Computed values

According to transition-state theory on ωB97M-V//r2SCAN+rVV10, the reaction [C4H10O3P]H* + MoO2Cl2 → [C4H10O3P]MoO2Cl* + HCl at a full inhibitor layer of butylphosphonic acid (bound by BuPO3H2 + OH* → PC4H10O3* + H2O; 4.5 per nm²) on hydroxylated m-ZrO2(-111) with 4.5 bridging OH/nm² (1.33 nm² slab cell, gas phase at 10 Pa) (remark: not checked against measurements; an unconfirmed saddle; the reference layer relaxed to a lower form; with estimated vibrations) has a Arrhenius activation energy of the reaction from the adsorbed state (400 °C) of 0.69 eV, a log10 of the rate constant of the reaction from the adsorbed state in s⁻¹ (400 °C) of 7.3 and a log10 of the reaction probability per collision (400 °C) of -6.0.
According to HSE06 on r2SCAN geometries, an added Na atom in a-Si4O5N2 (lowest-energy site per supercell, averaged over supercells) (remark: not checked against measurements; a learned potential made the glass; charge or spin leaves the guest in some cells) has a transition level above valence band (+1/0) of 3.53 eV.
At the r2SCAN+rVV10 level, monoclinic (P21/c) Hf0.5Zr0.5O2 with Y on 6.25% of the cation sites, Sc on 6.25% of the cation sites and compensating vacancies on 3.12% of the O sites (stress-free, one quasi-random Hf14Zr14Y2Sc2O62 cell) shows a mean static permittivity (at fixed strain) of 17.8, a lowest principal static permittivity (at fixed strain) of 15.2, a middle principal static permittivity (at fixed strain) of 18.3 and a highest principal static permittivity (at fixed strain) of 20.0.
At the transition-state theory on optB88-vdW//r2SCAN+rVV10 level, the reaction O-[C3H9Si]* + Ru(EtCp)2 → O-Ru(EtCp)* + [C3H9Si]EtCp (Ru(EtCp)2 = bis(ethylcyclopentadienyl)ruthenium) at a full inhibitor layer of (dimethylamino)trimethylsilane (bound by SiMe3(NMe2) + H* → SiC3H9* + C2H7N; 2.7 per nm²) on amorphous Al2O3 with 7.2 OH per nm² (1.11 nm² cell, gas at 10 Pa) (remark: not checked against measurements; a higher saddle may lie on the way; from a constrained structure, not a true saddle; one patch of a glass that a learned potential made; the slab has a lower form; with estimated vibrations) shows a log10 of the net rate per site in s⁻¹, ignoring competing reactions (150 °C) of -40.5, a log10 of the net rate per site in s⁻¹, ignoring competing reactions (250 °C) of -33.2 and a log10 of the net rate per site in s⁻¹, ignoring competing reactions (350 °C) of -28.3.
According to PBEsol ΔSCF on HSE06 geometries, a Si atom (bonded to 4 N at 1.72 to 1.78 Å; 3.5 Å from the defect's centre; 3.5 Å into the amorphous Si3N4 from the interface) at interstitial H (charge -1; 1.1 Å into the amorphous Si3N4 from the interface) in a stack of Si3N4-covered Si(001) (remark: atoms' shifts narrowly missed their lab check; one small model of the interface; the frozen core made Si's shifts 12% too large in test molecules) has a core-level Si 2p binding-energy shift (relative to the same atom without the defect) of -0.32 eV, an initial-state part of the Si 2p shift (relative to the same atom without the defect) of -0.31 eV and a final-state (screening) part of the Si 2p shift (relative to the same atom without the defect) of -0.01 eV.
According to PBEsol, wurtzite AlN doped with 8.33% In on the cation sites ((0001)-oriented film at +2% biaxial strain, single Al44In4N48 special quasirandom structure) (remark: not checked against measurements) has a longitudinal sound speed along c at open circuit of 9.56 km/s.
According to CCSD(T)//ωB97X-D3(BJ), dissociative ionization of gas-phase GaHF2 by electron impact to give GaHF⁺ + F + 2e⁻ (remark: not checked against measurements) has a thermochemical threshold energy at 0 K of 13.47 eV.
According to r²SCAN, O interstitial defect in amorphous InGaZnO4 (at a site where it rests at charge 0 as a peroxide ion, with O bonded to Ga at 1.99 Å, Zn at 2.06 Å, In at 2.30 Å, and O bonded to Zn at 1.99 Å, Zn at 2.20 Å) (remark: a learned potential made the glass; not checked against measurements, and a related check on crystals missed; a single hole may be bound too weakly; one site in one model; the holes would rather be in the valence band) has an effective correlation energy U of 0.47 eV.
According to r²SCAN, a Zn atom (bonded to 4 O at 1.87 to 2.12 Å) in In-Ga-Zn oxide (amorphous, 1:1:2 metal atomic ratio) (quenched, defect-free, sample ID 6) (remark: such values missed their lab check; a learned potential made the glass) has a quadrupole coupling C_Q of ⁶⁷Zn of 25.9 MHz and a field-gradient asymmetry η of 0.69.
At the RPBE + a wind-force scattering model level, the impurity-diffusion jump of one antimony atom into a neighboring gold vacancy in gold (Au) (No. 225) (migration path of 2.92 Å, initial-to-final site vector (0, 0.5, 0.5) in crystal coordinates) (remark: the same calculation in r2SCAN missed its lab check) shows an electron-wind coefficient K, the wind's effective charge times the resistivity (negative if pushed along the electron flow) (current along the jump) of -527 μΩ cm.
According to transition-state theory on HSE06-D3(BJ)//r2SCAN+rVV10, the reaction O-H* + Ru(tmm)(CO)3 → O-Ru(CO)3(tmm·H)* (Ru(tmm)(CO)3 = tricarbonyl(trimethylenemethane)ruthenium) on a-MoO3 with 4.1 OH/nm² (Mo native oxide model) (1.46 nm² slab cell, gas phase at 10 Pa) (remark: r2SCAN+rVV10 missed its lab check on sticking probabilities; one patch of a glass that a learned potential made) has a Arrhenius activation energy of the reaction from the adsorbed state (250 °C) of 0.61 eV, a log10 of the rate constant of the reaction from the adsorbed state in s⁻¹ (250 °C) of 7.0, a log10 of the reverse rate constant in s⁻¹ (250 °C) of 0.9 and a log10 of the forward rate per site in s⁻¹, ignoring the reverse reaction (250 °C) of -0.2.
At the RPBE on rescaled rev-vdW-DF2 geometries level, the Al(111) slab with a single Sb-for-Al substitution at 4.7 Å depth (remark: the same calculation in rev-vdW-DF2 missed its lab check on pure metals) shows a substitution energy (Sb taken from gaseous SbH3 minus 3/2 H2, Al returned to solid Al) of 0.08 eV.